Calculated properties

We ran DFT (r2SCAN) on an O atom (neighbours In at 2.14 Å (which has 6 O), In at 2.21 Å (5 O), In at 2.27 Å (5 O), In at 2.36 Å (5 O); 1.92 Å from the defect) at an O vacancy (charge +2; the missing O was bonded to 2 In and 1 Zn; nearest metals In at 1.9 Å, Zn at 2.0 Å, In at 2.2 Å, In at 3.0 Å and In at 3.2 Å) in non-crystalline In-Zn oxide of metal composition In:Zn = 5:1 (remark: not checked against measurements; a learned potential made the glass; the structure isn't a minimum in HSE06; without the cell's charged background, about 0.2 eV higher per unit of positive charge; with the core hole its sign may differ) and found that its initial-state O 1s core-level binding energy shift relative to the O average in the defect-free film is 0.57 eV and its ΔE_B(O 1s, initial state) with respect to the same site in the defect-free cell is 0.52 eV.